DFT results

Task: estimate the rev-vdW-DF2 result for cyclo[C(CHCH3)CH(O)CHCHCH](ads) on Rh(100).
Answer: shortest bond from adsorbate C to surface Rh 2.12 Å, shortest bond from adsorbate O to surface Rh 1.96 Å, longest C-C bond length within the adsorbate 1.55 Å and C-O bond length within the adsorbate 1.39 Å